| compound | symmetry | functional | result |
|---|---|---|---|
| Li4Ti3O8 | F222, #22 | r²SCAN+U | theoretical minimum direct band gap 2.69 eV |
| AgHgSBr | Pmma, #51 | r²SCAN+rVV10 | enthalpy of formation -0.36 eV atom⁻¹ |